First-principles data

At the DFT-PBE level, NaNbO3 (Pnma) shows an E_f of -2.50 eV/atom. As measured, NaNbO3 (Pbcm) has a formation enthalpy of -1315.9 kJ/mol (298 K).
According to DFT-PBE, half-Heusler PtSmSb (remark: 4f moments left out) has a total magnetic moment per atom of 0.00 μB per atom.
At the r2SCAN+rVV10 level, tetragonal VZrTe (P4/nmm, tetragonal) shows a calculated bandgap energy of 0.00 eV.
According to DFT-r2SCAN, cubic AgNaK₂F₆ (Fm-3m, cubic) has a cell volume per atom of 15.3 Å^3/atom.
According to DFT-PBE, TiV2Si4Sb2 (Cmcm) has a cell volume per atom of 15.8 Å^3/atom.
At the DFT-PBE level, monoclinic Mn₆Rb₂Se₇ (C2/m, monoclinic) shows a cell volume per atom of 30.2 Å^3/atom.
According to DFT-r2SCAN, tetragonal cerium disilicide (CeSi₂) (I4₁/amd, tetragonal) (remark: the magnetic order is undecided) has a maximum local magnetic moment of 0.81 μB, a magnetic polarization J of 0.17 T, a magnitude of the spin polarization at the Fermi level of 14 % and an energy change from FM to the most stable non-FM ordering of 2 meV per magnetic atom.
At the DFT-HSE06 level, orthorhombic Be₂MgSe₃ (Cmc2₁, orthorhombic) shows a calculated smallest direct band-gap energy Eg,dir of 3.97 eV.